* Si2N2O, struck N lattice atom, sinoite structure, axes c < b < a, PKA bonded to 3 Si, 200-atom supercell, 0 K, recoil about 3° off [001] and 63° from the nearest bond direction, impact parameter 0.2 Å to the N atom 4.8 Å ahead, single trajectory at 61.6 eV PKA energy: r2SCAN molecular dynamics closest O-Si approach in the cell 1.43 Å, closest Si-Si approach in the cell 2.04 Å